1. intermetallic ScNiZn in Pnma: r2SCAN+rVV10 total magnetic moment per atom 0.0 μ_B/atom